gas-phase dissociative electron attachment e⁻ + Co(acac)(C2H4) → Co(C2H4) + acac⁻, acac: acetylacetonato by PBE0-D3(BJ)//ωB97X-D3(BJ) (remark: not checked against measurements; a ground state's spin is unsure) -> reaction threshold energy from thermochemistry at 0 K 1.98 eV
Re(0001) (clean surface), ordered monolayer of the amine C8H19N (R-NH2 → RNH2*, R = octyl), 5.08 molecules per nm², 1 per cell by optB88-vdW on rev-vdW-DF2 geometries (remark: not checked against measurements; noisy by about 0.05 eV) -> WF of the uncoated surface 5.25 eV
AlH3(N(CH3)3) adsorbed on Al/Ni-terminated NiAl(110) precovered with 2.1 PF3 per nm², 0.94 nm² cell by r2SCAN+rVV10//rev-vdW-DF2 (remark: the same calculation in rev-vdW-DF2 missed its lab check on clean surfaces) -> ΔE_ads (negative for stable adsorption) -2.49 eV, ΔΔE_ads vs. clean surface (positive = weaker binding) -0.15 eV
reaction NiCp(NO)* → Ni(Cp)* + NO* on Ni-terminated δ-Ni2Si(100) (axes b < a < c) precovered with 13.4 Si per nm², 1.05 nm² cell by harmonic transition-state theory on r2SCAN+rVV10//rev-vdW-DF2 (remark: the same calculation in rev-vdW-DF2 missed its lab check on clean surfaces' barriers; an adsorbed state may be short-lived; may be too fast, as any rise to the separated fragments isn't counted) -> lg(k_fwd/s⁻¹) at 200 °C 5.2, lg(k_fwd/s⁻¹) at 300 °C 6.6, lg(k_fwd/s⁻¹) at 400 °C 7.5
substitutional H on an O site in amorphous gallium tin oxide (Ga/Sn = 1/1), 6 sampled sites that can trap electrons, Fermi level at the conduction band minimum by HSE06 (relaxed in HSE06) (remark: a learned potential made the glass; not checked against measurements) -> sites stable in the +1 charge state, as a share of all sites 100 %
the aqueous cleavage of the Ge-H bond of GeH2(SiH3)-H (a cluster model of SiGe) by water (helped by NH3), 3 further explicit waters, etchant at 1 mol/L, direct path with no adduct by LC-ωPBE-D3(BJ)/SMD//B3LYP-D4 (remark: this method missed its lab check; ωB97M-V's barriers for Ge and SiGe are far above those from measured etch rates) -> effective activation Gibbs energy at 25 °C (maximum rise above the lowest preceding minimum, reactants included) 145.2 kJ/mol, log10 of the Eyring rate constant per bond (s⁻¹) at 25 °C and 1 M etchant -12.6
reaction Rh(acac)(cod)* → Rh(acac)* + cod* on Rh(211), acac: acetylacetonate, cod: 1,5-cyclooctadiene by harmonic transition-state theory on rev-vdW-DF2 (remark: this method missed its lab check on barriers; the barrier may be too low, as DFT didn't follow the whole path; the barrier may be far too high, as the path may not begin at the reactant's lowest pose; DFT didn't follow the whole path) -> lg(k_fwd/s⁻¹) at 200 °C 7.3, lg(k_fwd/s⁻¹) at 300 °C 8.4, lg(k_fwd/s⁻¹) at 400 °C 9.2, common logarithm of the rate constant of the back reaction in s⁻¹ per site, at 300 °C and unit coverages 2.9
monoclinic ZrO2 (space group #14), S(O) defect, charge -1, spin 1/2, on the O site with 3 Zr at a mean 2.09 Å, about C1 symmetry, nucleus: Zr with 7 O at 2.03 to 2.32 Å, 4.0 Å from the atom with the most spin by DD-PBE0 on HSE06 geometries (remark: hardly checked against measurements for such a metal; much of the isotropic part may be the PAW potential's error; the isotropic part is numerically unsure by about 3 MHz; the orbital term is left out, and may be large; the isotropic part lacks core polarization) -> ⁹¹Zr Fermi contact term A_iso 4.38 MHz
BP (F-43m) with C on 3.12% of the B sites (1.3×10²¹ cm⁻³), periodic array of neutral dopants, at the undoped r2SCAN lattice, no spin-orbit coupling by LAK on r2SCAN geometries (remark: the same calculation in HSE06 missed its lab check) -> computed band gap change of the undoped host at the same electron concentration in a jellium background -0.011 eV, electron optical effective mass (undoped host, same electron concentration, jellium background) 0.416 m_e, unscreened free-carrier plasma energy of the undoped crystal with as many electrons and a uniform neutralising background 2.11 eV
rutile SnO2 (space group #136), Ta(Sn)-Zn(Sn) pair, charge 0, spin 1/2, about Cs symmetry, nucleus: Sn with 6 O at 2.00 to 2.17 Å, 2.17 Å from the atom with the most spin by PBEsol on HSE06 geometries -> net spin within the atom's Voronoi cell -0.006 electrons
reaction Zr(MeCp)2* + H* → Zr(MeCp)* + MeCpH* on Al-terminated D023-ZrAl3(110), MeCpH: 1-methylcyclopentadiene by harmonic transition-state theory on rev-vdW-DF2 (remark: this method missed its lab check on barriers; the saddle is only one stage's, and another may be higher; DFT didn't follow the whole path; an earlier saddle may be higher) -> log10 of the forward reaction rate per site in s⁻¹ at unit coverages and 200 °C 5.1, log10 of the forward reaction rate per site in s⁻¹ at unit coverages and 300 °C 6.5, log10 of the forward reaction rate per site in s⁻¹ at unit coverages and 400 °C 7.4, common logarithm of the rate constant of the back reaction in s⁻¹ per site, at 300 °C and unit coverages 6.9
hydroxylated hexagonal La2O3(0001), with 10.0 OH per nm², reaction O-Hf(NMe2)3* + H2O → O-Hf(NMe2)2(OH)* + HNMe2 (co-reactant's ligand exchange; following O-H* + Hf(NMe2)4 → O-Hf(NMe2)3* + HNMe2; the grafted Hf is bonded to one O and two OH of the surface), 1.20 nm² cell by RPBE//r2SCAN+rVV10 (remark: r2SCAN+rVV10 missed its lab check on barriers; a higher saddle may lie on the way; the saddle covers only a later part of the step; the saddle covers only part of the step) -> reverse reaction barrier relative to the adsorbed product state 0.00 eV
iridium interstitial in amorphous Ta2O5, charge -1, Fermi level at mid-gap, mean over cells' lowest sites by PBEsol on r2SCAN geometries (remark: not checked against measurements; a learned potential made the glass) -> formation energy in the Ir-rich limit (bulk Ir reference) 3.83 eV, dissolution energy with respect to a free Ir atom -4.54 eV
α-cristobalite SiO2(101) slab terminated with F at an areal density of 4.9 nm⁻², etch step (*O)3SiF + HF(g) + NH3(g) → (*O)2SiF2 + *OH + NH3(g) (HF breaking the Si-O back bond, with NH3 as the proton's relay), 1.63 nm² cell by HSE06-D3(BJ)//r2SCAN+rVV10 with a ωB97M-V cluster correction (remark: r2SCAN+rVV10 missed its lab check on barriers; a higher saddle may lie on the way; the saddle covers only a later part of the step; the saddle covers only part of the step) -> activation energy of the reverse reaction starting from the adsorbed products 0.48 eV
amorphous oxide with a metal composition of In:Ga:Zn = 2:1:2, O atom (bonded to 1 In and 2 Zn; 3.58 Å from the defect) at an O vacancy holding one H (charge +1; as H on metal; the missing O was bonded to 2 In and 1 Zn; nearest metals In at 2.1 Å, Zn at 2.5 Å, Zn at 2.6 Å, In at 2.7 Å and Zn at 3.2 Å) by HSE06 on r2SCAN geometries (remark: such values missed their lab check; a learned potential made the glass) -> ¹⁷O C_Q -4.59 MHz
SiO2/GaN (polar faces), Ga atom (bonded to 4 N at 1.83 to 1.94 Å; 1.8 Å from the defect's centre; 1.6 Å into the GaN from the interface at the N face (000-1) of GaN) at an N dangling bond (backed by three Ga) (charge -1; 1.0 Å into the GaN from the interface at the N face (000-1) of GaN) in a stack by r2SCAN ΔSCF on HSE06 geometries (remark: atoms' shifts narrowly missed their lab check; one small model of the interface) -> EB(Ga 2p, with defect) − EB(Ga 2p, same atom without defect) -1.07 eV
antipolar orthorhombic (Pbca) ZrO2 with La on 12.5% of the cation sites and compensating vacancies on 3.12% of the O sites, clamped to the polar phase's (111) plane at 0% biaxial strain, in its own lowest orientation, one quasi-random Zr28La4O62 cell by DFT-PBEsol (remark: not checked against measurements; the polar phase is strongly distorted) -> energy above the polar Pca2_1 film 3.2 meV per formula unit
the gas-phase oxidative addition IrCp(CO) + HBr → IrHCpBr(CO) by ωB97X-D3(BJ) -> net atomic charge of Ir in the product from Hirshfeld population analysis 0.13 e
underdense amorphous InGaZnO4 of density 5.53 g/cm³, O atom (bonded to 2 In and 1 Ga; 2.68 Å from the defect) at interstitial H (charge +1; as a hydroxyl; nearest metals In at 2.7 Å, In at 2.8 Å, In at 3.0 Å, Ga at 3.2 Å and Ga at 3.3 Å) by LAK on r2SCAN geometries (remark: such values missed their lab check; a learned potential made the glass; includes a lasting rearrangement of the glass) -> ¹⁷O C_Q 4.37 MHz
rutile GeO2 (space group #136), Tc(Ge) defect, charge +1, spin 1, about C2h symmetry, nucleus: O with 2 Ge at 1.88 to 1.92 Å and 1 Tc at 1.94 Å, 1.94 Å from the atom with the most spin, mean of 2 alike by r2SCAN on HSE06 geometries (remark: the ground state is unsure) -> ¹⁷O quadrupolar coupling constant CQ 5.87 MHz, net spin within the atom's Voronoi cell 0.099 electrons
GaMe3 adsorbed on bare β-Si3N4(10-10), coverage 0.76 per nm², intact by ωB97M-V//r2SCAN+rVV10 (remark: not checked against measurements; partly dissociated, with a bond stretched by over 18%; at best metastable, as a reacted form is lower in r2SCAN+rVV10) -> binding energy to the surface (negative if bound) -1.42 eV
amorphous In-Ga-Zn oxide (In:Ga:Zn = 3:2:1), Zn atom (neighbours O at 1.98, 1.99, 2.01 and 2.01 Å; nearest metal Ga at 3.29 Å; 2.78 Å from the defect) at interstitial H (charge +1; as a hydroxyl; nearest metals Ga at 2.5 Å, In at 2.7 Å, Zn at 2.8 Å, Ga at 3.1 Å and In at 3.1 Å) by LAK on r2SCAN geometries (remark: such values missed their lab check; a learned potential made the glass; includes a lasting rearrangement of the glass) -> ⁶⁷Zn quadrupolar coupling constant C_Q -11.6 MHz, EFG tensor asymmetry 0.63
EtOH adsorbed on bare ZrN(100), coverage 0.73 per nm², intact by vdW-DF2 (remark: the same calculation in r2SCAN+rVV10 missed its lab check) -> binding energy to the surface (negative if bound) -0.86 eV
(10-10) surface of GaN, capped with one NH2 per top-layer Ga and one H per top-layer N, after uptake of 6.1 HF per nm², removal of one surface atom as NH3(g), 0.99 nm² cell by rev-vdW-DF2//r2SCAN+rVV10 (remark: not checked against measurements; an upper bound) -> energy cost of removal at the easiest site found, with any ligands abstracted from the surface 0.53 eV